DFT results

Formula	Case	Method	Remark	Initial-state O 1s core-level shift (CLS) from the mean O binding energy in the defect-free film [eV]	Change in the atom's initial-state O 1s binding energy on introducing the defect [eV]
non-crystalline InGaZnO4	O atom (neighbours Ga at 1.97 Å (which has 4 O), Ga at 1.99 Å (4 O), Ga at 2.02 Å (4 O), Zn at 2.20 Å (5 O); 2.43 Å from the defect) at an O vacancy (charge +2; the missing O was bonded to 1 Ga and 2 Zn; nearest metals Zn at 1.9 Å, Ga at 2.1 Å, Zn at 2.6 Å, Zn at 2.8 Å and Zn at 3.3 Å)	r²SCAN	not checked against measurements; a learned potential made the glass; without the cell's charged background, about 0.2 eV higher per unit of positive charge; with the core hole its sign may differ	0.94	1.05